Calculated properties

| crystal | symmetry | system | method | result |
|---|---|---|---|---|
| rhombohedral W2NbC2 | R-3m | - | GGA-PBEsol | density of states within about 0.2 eV of the Fermi energy 0.406 states/eV per atom; Hill-averaged shear modulus GH 166.4 GPa; Hill-averaged Young's modulus 427.5 GPa; elastic stiffness coefficient c11 577.5 GPa; elastic stiffness coefficient c12 184.1 GPa; elastic stiffness coefficient c13 224.5 GPa |
| ScCuSn | P63mc | - | WC | density of states within about 0.2 eV of the Fermi energy 0.201 states/eV per atom |
| rhombohedral AuLa2Ca | R-3m | - | r²SCAN | density of states within about 0.2 eV of the Fermi energy 1.278 states/eV per atom; ⟨vF⟩ 2.156 10⁵ m/s |
| monoclinic Al4AsSbBi2 | P2/m | under 2 GPa pressure | DFT-LDA | density of states within about 0.2 eV of the Fermi energy 0.425 states/eV per atom |